Calculated properties

Task: estimate the DFT (PBEsol) result for a substitutional rhenium impurity at the copper site (Re_Cu) in C16 Al2Cu (remark: not checked against measurements).
Answer: Ω_rel 6.5 Å³, dE_f/dε for biaxial strain in the (001) plane, tension positive -75 meV/% and dE_f/dε (uniaxial stress ∥ [100], tensile ε > 0) -25 meV/%

Q: What does r2SCAN+rVV10 give for polar orthorhombic (Pca21) ZrO2 with Be on 6.25% of the cation sites and compensating vacancies on 3.12% of the O sites (stress-free, one quasi-random Zr30Be2O62 cell)?
A: The orientationally averaged static dielectric constant, clamped cell is 23.2, the static dielectric constant along the long a axis at fixed strain is 20.2, the b-axis static k value at fixed strain is 24.3 and the static dielectric tensor component ε_33 at fixed strain, with 3 along the polar axis c is 24.9.

Task: estimate the r2SCAN+rVV10 result for the etch step CH2F2(g) → CH2F (on 1 N) + F (on 1 Si) (CH2F2 breaking its C-F bond) on clean (0001)-oriented β-Si3N4 surface (A_cell = 1.50 nm²) (remark: the surface is metastable, as it has a lower form).
Answer: computed thin-slab energy gap before the reaction step, taking surface states into account 2.87 eV, computed band gap of the thin slab at the transition state, including surface states 0.51 eV and computed E_g of the thin slab with adsorbed products, surface states included 1.81 eV

Task: estimate the HSE06 on r2SCAN geometries result for an O atom (bonded to 1 In, 1 Ga and 2 Zn at 1.90 to 2.19 Å) in amorphous oxide with a metal composition of In:Ga:Zn = 4:2:3 (pristine, quenched model 1) (remark: such values missed their lab check; a learned potential made the glass).
Answer: NQCC C_Q for ¹⁷O 2.86 MHz